Sr2Pt3AuSb4 (space group P-4m2) | r2SCAN | ratio of absorption cross-section to particle volume for a small sphere suspended in water at wavelengths of 400 to 700 nm: 22 μm²/μm³ | ratio of absorption cross-section to particle volume for a small sphere suspended in water at wavelengths of 700 to 1350 nm: 7.0 μm²/μm³
MgIn(BO₃)₂ (space group R3̄) | r2SCAN | ratio of absorption cross-section to particle volume for a small sphere suspended in water at wavelengths of 400 to 700 nm: 7.7 μm²/μm³ | ratio of absorption cross-section to particle volume for a small sphere suspended in water at wavelengths of 700 to 1350 nm: 12 μm²/μm³
TaWIr₂ (space group Pmma) | r2SCAN | ratio of absorption cross-section to particle volume for a small sphere suspended in water at wavelengths of 400 to 700 nm: 8.5 μm²/μm³ | ratio of absorption cross-section to particle volume for a small sphere suspended in water at wavelengths of 700 to 1350 nm: 5.8 μm²/μm³
SnIrTe4 (space group C2/m) | r²SCAN+rVV10 | ratio of absorption cross-section to particle volume for a small sphere suspended in water at wavelengths of 400 to 700 nm: 14 μm²/μm³ | ratio of absorption cross-section to particle volume for a small sphere suspended in water at wavelengths of 700 to 1350 nm: 4.2 μm²/μm³
Ca₂RhIrSi₂ (space group Ibam) | r2SCAN | ratio of absorption cross-section to particle volume for a small sphere suspended in water at wavelengths of 400 to 700 nm: 23 μm²/μm³ | ratio of absorption cross-section to particle volume for a small sphere suspended in water at wavelengths of 700 to 1350 nm: 6.1 μm²/μm³
BaPdIn2Sn (space group I4mm) | r2SCAN | ratio of absorption cross-section to particle volume for a small sphere suspended in water at wavelengths of 400 to 700 nm: 18 μm²/μm³ | ratio of absorption cross-section to particle volume for a small sphere suspended in water at wavelengths of 700 to 1350 nm: 6.8 μm²/μm³
Au₂PtIn (space group I4̄m2) | r2SCAN | ratio of absorption cross-section to particle volume for a small sphere suspended in water at wavelengths of 400 to 700 nm: 18 μm²/μm³ | ratio of absorption cross-section to particle volume for a small sphere suspended in water at wavelengths of 700 to 1350 nm: 5.6 μm²/μm³
Sc4BBi2 (space group I4/mmm) | r2SCAN | ratio of absorption cross-section to particle volume for a small sphere suspended in water at wavelengths of 400 to 700 nm: 12 μm²/μm³ | ratio of absorption cross-section to particle volume for a small sphere suspended in water at wavelengths of 700 to 1350 nm: 5.7 μm²/μm³
Yb (space group P6₃/mmc) | r2SCAN | ratio of absorption cross-section to particle volume for a small sphere suspended in water at wavelengths of 400 to 700 nm: 21 μm²/μm³ | ratio of absorption cross-section to particle volume for a small sphere suspended in water at wavelengths of 700 to 1350 nm: 6.7 μm²/μm³
PdPt9Sn2 (space group P4/mmm) | r2SCAN | ratio of absorption cross-section to particle volume for a small sphere suspended in water at wavelengths of 400 to 700 nm: 13 μm²/μm³ | ratio of absorption cross-section to particle volume for a small sphere suspended in water at wavelengths of 700 to 1350 nm: 3.7 μm²/μm³
SrPdPtGe2 (space group I-4m2) | r2SCAN | ratio of absorption cross-section to particle volume for a small sphere suspended in water at wavelengths of 400 to 700 nm: 26 μm²/μm³ | ratio of absorption cross-section to particle volume for a small sphere suspended in water at wavelengths of 700 to 1350 nm: 8.4 μm²/μm³
Sr₂InGe (space group P2₁/m) | r2SCAN | ratio of absorption cross-section to particle volume for a small sphere suspended in water at wavelengths of 400 to 700 nm: 15 μm²/μm³ | ratio of absorption cross-section to particle volume for a small sphere suspended in water at wavelengths of 700 to 1350 nm: 5.3 μm²/μm³
SrIn2Ge2 (space group P-3m1) | r2SCAN | ratio of absorption cross-section to particle volume for a small sphere suspended in water at wavelengths of 400 to 700 nm: 7.7 μm²/μm³ | ratio of absorption cross-section to particle volume for a small sphere suspended in water at wavelengths of 700 to 1350 nm: 1.6 μm²/μm³
Rh₃AuAl₄ (space group P4/mmm) | r2SCAN | ratio of absorption cross-section to particle volume for a small sphere suspended in water at wavelengths of 400 to 700 nm: 22 μm²/μm³ | ratio of absorption cross-section to particle volume for a small sphere suspended in water at wavelengths of 700 to 1350 nm: 5.7 μm²/μm³
BaAg₃Si (space group P4/nmm) | r2SCAN | ratio of absorption cross-section to particle volume for a small sphere suspended in water at wavelengths of 400 to 700 nm: 22 μm²/μm³ | ratio of absorption cross-section to particle volume for a small sphere suspended in water at wavelengths of 700 to 1350 nm: 6.4 μm²/μm³
RuPt2Sn4 (space group R-3m) | r2SCAN | ratio of absorption cross-section to particle volume for a small sphere suspended in water at wavelengths of 400 to 700 nm: 13 μm²/μm³ | ratio of absorption cross-section to particle volume for a small sphere suspended in water at wavelengths of 700 to 1350 nm: 5.9 μm²/μm³
Mg₈Ag₂Au (space group C2/m) | r2SCAN | ratio of absorption cross-section to particle volume for a small sphere suspended in water at wavelengths of 400 to 700 nm: 10 μm²/μm³ | ratio of absorption cross-section to particle volume for a small sphere suspended in water at wavelengths of 700 to 1350 nm: 3.2 μm²/μm³
Y₂NiPd₃Ge₄ (space group P4̄m2) | r2SCAN | ratio of absorption cross-section to particle volume for a small sphere suspended in water at wavelengths of 400 to 700 nm: 24 μm²/μm³ | ratio of absorption cross-section to particle volume for a small sphere suspended in water at wavelengths of 700 to 1350 nm: 5.7 μm²/μm³
Y2Au2In (space group P4/mbm) | r2SCAN | ratio of absorption cross-section to particle volume for a small sphere suspended in water at wavelengths of 400 to 700 nm: 20 μm²/μm³ | ratio of absorption cross-section to particle volume for a small sphere suspended in water at wavelengths of 700 to 1350 nm: 4.5 μm²/μm³
ordered Hf₀.₅Ti₀.₅Rh (space group Fm3̄m) | r2SCAN | ratio of absorption cross-section to particle volume for a small sphere suspended in water at wavelengths of 400 to 700 nm: 15 μm²/μm³ | ratio of absorption cross-section to particle volume for a small sphere suspended in water at wavelengths of 700 to 1350 nm: 8.3 μm²/μm³
Nb₂Rh₂Pd (space group C2/m) | r2SCAN | ratio of absorption cross-section to particle volume for a small sphere suspended in water at wavelengths of 400 to 700 nm: 9.2 μm²/μm³ | ratio of absorption cross-section to particle volume for a small sphere suspended in water at wavelengths of 700 to 1350 nm: 3.8 μm²/μm³
BaMg₄Sn₈ (space group I4/mmm) | r2SCAN | ratio of absorption cross-section to particle volume for a small sphere suspended in water at wavelengths of 400 to 700 nm: 9.6 μm²/μm³ | ratio of absorption cross-section to particle volume for a small sphere suspended in water at wavelengths of 700 to 1350 nm: 2.5 μm²/μm³
VMo₅Rh₆ (space group Immm) | r2SCAN | ratio of absorption cross-section to particle volume for a small sphere suspended in water at wavelengths of 400 to 700 nm: 7.1 μm²/μm³ | ratio of absorption cross-section to particle volume for a small sphere suspended in water at wavelengths of 700 to 1350 nm: 2.9 μm²/μm³
Zr₃Rh₂PdZn₃ (space group P6̄2m) | r2SCAN | ratio of absorption cross-section to particle volume for a small sphere suspended in water at wavelengths of 400 to 700 nm: 14 μm²/μm³ | ratio of absorption cross-section to particle volume for a small sphere suspended in water at wavelengths of 700 to 1350 nm: 5.5 μm²/μm³
KCu2Se2 (space group I4/mmm) | r2SCAN | ratio of absorption cross-section to particle volume for a small sphere suspended in water at wavelengths of 400 to 700 nm: 6.8 μm²/μm³ | ratio of absorption cross-section to particle volume for a small sphere suspended in water at wavelengths of 700 to 1350 nm: 19 μm²/μm³
Sc3Zr3FeSb2 (space group P-62m) | r2SCAN | ratio of absorption cross-section to particle volume for a small sphere suspended in water at wavelengths of 400 to 700 nm: 16 μm²/μm³ | ratio of absorption cross-section to particle volume for a small sphere suspended in water at wavelengths of 700 to 1350 nm: 5.9 μm²/μm³
Sc₂CO (space group R3̄m) | r2SCAN | ratio of absorption cross-section to particle volume for a small sphere suspended in water at wavelengths of 400 to 700 nm: 14 μm²/μm³ | ratio of absorption cross-section to particle volume for a small sphere suspended in water at wavelengths of 700 to 1350 nm: 4.0 μm²/μm³
Sc₂AgGa₃ (space group P3m1) | r2SCAN | ratio of absorption cross-section to particle volume for a small sphere suspended in water at wavelengths of 400 to 700 nm: 12 μm²/μm³ | ratio of absorption cross-section to particle volume for a small sphere suspended in water at wavelengths of 700 to 1350 nm: 3.4 μm²/μm³
Mg₂Ag₅Al₅ (space group Pmmm) | r2SCAN | ratio of absorption cross-section to particle volume for a small sphere suspended in water at wavelengths of 400 to 700 nm: 11 μm²/μm³ | ratio of absorption cross-section to particle volume for a small sphere suspended in water at wavelengths of 700 to 1350 nm: 4.0 μm²/μm³
Y₄C₂Se (space group R3̄m) | r²SCAN+rVV10 | ratio of absorption cross-section to particle volume for a small sphere suspended in water at wavelengths of 400 to 700 nm: 14 μm²/μm³ | ratio of absorption cross-section to particle volume for a small sphere suspended in water at wavelengths of 700 to 1350 nm: 9.1 μm²/μm³
EuMn4Al8 (space group I4/mmm) | r2SCAN | ratio of absorption cross-section to particle volume for a small sphere suspended in water at wavelengths of 400 to 700 nm: 15 μm²/μm³ | ratio of absorption cross-section to particle volume for a small sphere suspended in water at wavelengths of 700 to 1350 nm: 5.5 μm²/μm³
Hf2TiRh5 (space group Pbam) | r2SCAN | ratio of absorption cross-section to particle volume for a small sphere suspended in water at wavelengths of 400 to 700 nm: 11 μm²/μm³ | ratio of absorption cross-section to particle volume for a small sphere suspended in water at wavelengths of 700 to 1350 nm: 4.5 μm²/μm³